First-principles data

[r²SCAN] zinc-blende boron phosphide, Cl interstitial defect (Cl_i), net charge +1 e: Cl–P distance to the 2nd nearest P atom = 2.39 Å, bond-stretching force constant between chlorine and its 2nd closest phosphorus atom = 6.5 eV/Å²
[RPBE//r2SCAN+rVV10] hydroxylated m-HfO2(-111) (2.3 terminal OH nm⁻², 2.3 bridging OH nm⁻²), reaction O-H* + Fe(iPr-amd)2 → O-Fe(iPr-amd)* + HiPr-amd (first ligand exchange; iPr-amd = N,N'-diisopropylacetamidinato), 1.31 nm² surface cell (remark: not checked against measurements): adsorption energy prior to reaction, negative for binding = 1.87 eV, ΔE_rxn from the separated reactants to the separated products = -0.11 eV, energy of reaction from isolated reactants to isolated products, at the best site identified = 0.70 eV, reaction energy ΔE, separated reactants → adsorbed products (before desorption) = 1.44 eV, desorption energy of the volatile product = -1.54 eV
[r²SCAN] amorphous 4:1:1 indium-gallium-zinc oxide, Zn atom (bonded to 4 O; 3.80 Å from the defect) at an O vacancy with one H 3.2 Å away (charge -1; as H on metal; the missing O was bonded to 2 In, 1 Ga and 1 Zn; the metals nearest to the vacant site are Ga at 1.5 Å, In at 1.9 Å, In at 2.1 Å, Ga at 3.7 Å and In at 3.8 Å) (remark: not checked against measurements; a learned potential made the glass; it may ionize in a larger cell; metals trap two of the electrons, and in HSE06 such forms are almost never as stable as charge +1; includes a lasting rearrangement of the glass; without the cell's charged background, about 0.2 eV higher per unit of positive charge; with the core hole its sign may differ): initial-state ΔBE(Zn 1s) vs. the Zn mean in the defect-free film = 0.19 eV, initial-state ΔBE(Zn 1s) vs. the same atom without the defect = -0.10 eV
[r²SCAN] orthorhombic Rh2 Si1 (Pnma, no. 62), Co2Si structure with b < a < c, under uniaxial tensile stress in the [001] direction: ε_trans (⊥ load, ⊥ [100]) at ε_axial = +15% = -5.5 %, ε_trans (⊥ load, ⊥ [100]) at ε_axial = +17.5% = -6.5 %, ε_trans (⊥ load, ⊥ [100]) at ε_axial = +20% = -7.5 %, ε_trans (⊥ load, ⊥ [100]) at ε_axial = +22.5% = -8.4 %
[ωB97M-V/SMD//B3LYP-D4 with no outer waters] aqueous [Cu(C6H5N3)2(H2O)4]²⁺ ion, octahedral, doublet, ligand bound by 2 ring N, protonated at ring N ×2; ligand, in any protonation state: benzotriazole: Cu–N(ring) Wiberg bond index = 0.24, smallest Wiberg bond order among the Cu–OH2 bonds = 0.06, highest Wiberg bond index (WBI) between Cu and a coordinated water molecule = 0.16
[RPBE//rev-vdW-DF2] HCOOH* → HCOO* + H* on ethylbenzene-precovered Mo(321) (1.2 molecules/nm²), 1.67 nm² cell, PhEt: ethylbenzene (remark: not checked against measurements): energy of reaction with all species adsorbed separately = -1.52 eV
[LAK on r2SCAN geometries] amorphous 5:1:3 indium-gallium-zinc oxide, O atom (neighbours Zn at 1.98 Å (which has 4 O), In at 2.19 Å (5 O), In at 2.30 Å (4 O), In at 2.34 Å (6 O); 3.65 Å from the defect) at an O vacancy (charge 0; the missing O was bonded to 2 In and 2 Zn; nearest metals Zn at 1.5 Å, In at 1.9 Å, In at 2.0 Å, Zn at 2.9 Å and Zn at 3.5 Å) (remark: such values missed their lab check; a learned potential made the glass; the structure isn't a minimum in HSE06; the sign means little, as η is near 1): ¹⁷O quadrupolar coupling constant C_Q = 2.80 MHz, EFG tensor asymmetry = 0.90
[r²SCAN] orthorhombic titanium monosilicide (Pnma, no. 62), Ir dissolved, Δμ_i ≤ 0 and vacancy E_f ≥ 0 as the only bounds on the rich limits, no limits from other compounds (remark: this method missed its lab check; this route is in doubt): equilibrium activation energy for diffusion by the Si vacancy mechanism, relative to its most stable site (Ti-rich limit) = 3.77 eV, Q (V_Si mechanism, equilibrium, Si-rich, from the most stable site) = 5.86 eV
[r2SCAN on HSE06 geometries] 3C-silicon carbide, Mo replacing Si (Mo_Si), 3C polytype, charge +1, spin 1/2, about D2d symmetry, nucleus: Si with 4 C at 1.88 to 1.89 Å, 4.36 Å from the atom with the most spin, mean of 4 alike (remark: the isotropic part lacks core polarization): A_iso(²⁹Si) = -1.43 MHz, silicon-29 dipolar hyperfine coupling constant (A∥ − A_iso)/2 = -0.21 MHz
[rev-vdW-DF2] CH2NH2(ads) → CH2(ads) + NH2(ads) on mixed-terminated (Si/Ti) Ti5Si3(0001) (remark: the program warned about an electronic state): stretched C-N bond length in the TS geometry (bond breaking) = 2.09 Å, magnitude of the imaginary vibrational wavenumber at the saddle point, slab kept rigid = 382 cm⁻¹, net Bader charge on the adsorbate in the activated complex = -0.95 e, zero-point energy contribution to the forward activation barrier = -0.12 eV
[PBEsol on r2SCAN geometries] Au (Fm-3m), Sb migration by the vacancy mechanism, on Au's site, paired with a vacancy of Au (remark: not checked against measurements): activation energy for migration in three dimensions = 0.74 eV, E_saddle,max (solute hops) − E_min (solute–vacancy pair) = 0.53 eV, binding energy of the solute–vacancy pair (positive values mean binding) = 0.21 eV
[PBEsol on HSE06 geometries] theta-alumina, complex of the Al vacancy and Hf replacing Al (V_Al–Hf_Al), charge -1, spin 1/2, on the Al site with 4 O at a mean 1.77 Å and the Al site with 6 O at a mean 1.93 Å, about Cs symmetry, nucleus: Al with 4 O at 1.75 to 1.80 Å, 3.13 Å from the atom with the most spin, mean of 2 alike: ²⁷Al quadrupolar coupling constant = 5.57 MHz, N↑ − N↓ in the atom's Voronoi cell = -0.001 electrons
[r2SCAN+rVV10] Nd-substituted polar orthorhombic HfO2 with Nd on 6.25% of cation sites and 1.56% of the O sites vacant to compensate it, Hf30Nd2O63 SQS supercell, one configuration, matched to the polar phase's (001) plane at 0% biaxial strain, own lowest-energy orientation: cell volume normalised by the number of cation sites = 33.68 Å³, average in-plane normal stress, (σ_1 + σ_2)/2, tension positive = 0.0 GPa
[r2SCAN+rVV10] a-InGaZnO4 (6.9 OH/nm²), band of the umbrella of SiH3 bonded to O (mixed with the antisymmetric deformation of SiH3 bonded to O; one mode per cell) at the reacting site after the step O-H* + SiH3(NiPr2) → O-SiH3* + HNiPr2, cell area 1.2 nm² (remark: not checked against measurements; one small patch, and a learned potential made the glass; the product may have lower forms): out-of-plane IR intensity per cell = 17 km/mol
[HSE06 ΔSCF on r2SCAN+rVV10 geometries] clean h-La2O3(0001) surface, C atom (bonded to H and 2 C, and to La of the surface) of intact adsorbed hexafluoroacetylacetone (enol), adsorbed at a surface density of 0.83 × 10¹⁴ per cm² (remark: its lab check passed, but had no case like this; a little less sure, as it converged slowly): C 1s BE (vs. E_vac of the adsorbate-free surface, one-point calibration to experiment) = 289.02 eV
[r²SCAN] hexagonal tantalum disilicide (P6_222, no. 180), Pd hopping between interstitial positions (remark: not checked against measurements): diffusion barrier along [100] = 1.48 eV, activation energy for migration in three dimensions = 1.74 eV, highest saddle-point energy along the Pd diffusion path relative to bulk Pd = 4.57 eV